We ran DFT-r2SCAN on a neutral Ga-site vacancy in Ga₂LaRh₃ in #191 (36-atom supercell, elemental reference states) and found that its E_form is 2.77 eV.
We ran DFT-PBEsol on a neutral Ti-site vacancy (site 2 of 3) in Pt₃Ti₄ in #148 (Ti-rich limit, 28-atom supercell) and found that its E_form is 1.87 eV.
When a neutral In-on-Al antisite defect (site 2 of 5) in Al₅As₅In₂Sb₂ in #8 (42-atom supercell, elemental reference states) is calculated with PET-OMat-S (machine-learned potential), the E_form is 0.45 eV.
When a neutral In-site vacancy (site 6 of 6) in Al₂In₆P₇Sb in #160 (48-atom supercell, elemental reference states) is calculated with r2SCAN+D3(BJ)-ATM, the E_form is 4.24 eV.
When a neutral Sr-site vacancy in AgBiSr₂ in #225 (32-atom supercell, elemental reference states) is calculated with GAM, the E_form is 1.60 eV.
When a neutral Rh vacancy in RhCu4 in I4/m (30-atom cell, Rh-rich) is calculated with AM05 (remark: doubtful: it includes the strain energy of another functional's geometry), the E_form is 1.32 eV.
When a neutral He interstitial in Ni6CuGe in P-6m2 (24-atom cell, from the pure elements) is calculated with N12 (remark: doubtful: it includes the strain energy of another functional's geometry), the E_form is 4.14 eV.
We ran PET-OMAD-S (machine-learned potential) on a neutral Pt interstitial in Sr4PtAg in P4/mmm (24-atom cell, from the pure elements) and found that its E_form is -1.78 eV.
When a neutral Pd-site vacancy in Ag₇Ba₃Pd₂ in #12 (36-atom supercell, elemental reference states) is calculated with DFT-r2SCAN, the E_form is 0.84 eV.
We ran SG4 on a neutral Ge-on-Se antisite defect (site 3 of 5) in Ge₈SSe₇ in #8 (32-atom supercell, elemental reference states) (remark: doubtful: it includes the strain energy of another functional's geometry) and found that its E_form is 1.91 eV.
When a neutral Pt-site vacancy (site 3 of 4) in GePt₂Si in #26 (32-atom supercell, elemental reference states) is calculated with PET-OMAD-S (machine-learned potential), the E_form is 1.80 eV.
We ran PET-OMat-S (machine-learned potential) on a neutral Nb vacancy in YNbN2 in Pnma (32-atom cell, from the pure elements) and found that its E_form is 3.37 eV.
We ran MS-B86bl on a neutral In-on-Ca antisite in Ca6InO8 in Fm-3m (30-atom cell, from the pure elements) (remark: doubtful: it includes the strain energy of another functional's geometry) and found that its E_form is 1.23 eV.
We ran rev-vdW-DF2 on a neutral Pt-site vacancy (site 3 of 4) in Pt₄SSe₄Te₃ in #6 (24-atom supercell, elemental reference states) (remark: doubtful: it includes the strain energy of another functional's geometry) and found that its E_form is 2.37 eV.
When a neutral C interstitial in BaPt2InSn in P-1 (30-atom cell, from the pure elements) is calculated with rMS-RPBEl (remark: doubtful: it includes the strain energy of another functional's geometry), the E_form is 2.26 eV.
We ran MACE-MPA-0 (machine-learned potential) on a neutral Mn-site vacancy (next to 2 Mn and 10 Pt) in Mn₃Pt₅ in #10 (Mn-rich limit, 32-atom supercell) and found that its E_form is 1.89 eV.